With PET-OMat-S (machine-learned potential), we obtain for tetragonal Cu8SnGe in P422 (-0.5% uniaxial strain along [110]) a volume of 14.5 Å³/atom. With EAM (force field), we obtain for tetragonal Co4PtPd4 in I4/mmm a volume of 13.3 Å³/atom. With rVV10, we obtain for trigonal HfMoSe4 in P-3m1 a volume of 23.3 Å³/atom. With HSE06, we obtain for orthorhombic MgZnS2 in Pmc21 (-1.2% uniaxial strain along [010]) a volume of 21.2 Å³/atom. With r2SCAN, we obtain for orthorhombic PdRu5Ge3 in Amm2 a volume of 14.5 Å³/atom. Calculations on HfNbGaC in P-6m2 with HSE06 yield a volume of 15.2 Å³/atom. Calculations on trigonal MgHg5S3Te3 in P3m1 with PET-OMAD-S (machine-learned potential) yield a volume of 29.5 Å³/atom. With PET-MAD-S 1.6 (machine-learned potential), we obtain for B2 CuZr a volume of 17.2 Å³/atom.